Computed values

We ran PBEsol on the band of the bend of OH bonded to Si (mixed with the motion of the slab's own bonds; the higher in wavenumber of 2 such; one mode per cell) at the reacting site before the step O-H* + SiCl4 → O-SiCl3* + HCl on amorphous SiO2 with a surface OH density of 4.1 nm⁻² (cell covering 1.5 square nanometres) (remark: not checked against measurements; one small patch, and a learned potential made the glass; less sure, as it couples to atoms that were held) and found that its infrared intensity (per cell, field normal to the surface) is 76 km/mol.

When the band of the Si-N stretch of N bonded to two C and Si (mixed with the N-C stretch of CH3 bonded to N; one mode per cell) at the reacting site after the step Hf(NEtMe)4 → Hf(NEtMe)3* + NEtMe* on Si(100)-p(2×2) (clean, buckled dimers) (cell covering 1.2 square nanometres) is calculated with PBEsol (remark: not checked against measurements; the product may have lower forms), the infrared intensity (per cell, field normal to the surface) is 3.1 km/mol.